- N2/c-TaN(100), clean surface, distorted, non-dissociative adsorption, θ = 0.65 nm⁻²: r²SCAN+rVV10 (remark: the thin slab distorts; the surface is metastable, as it has a lower form) shortest bond from adsorbate N to surface Ta 2.01 Å, largest change in N-N bond length on adsorption 0.108 Å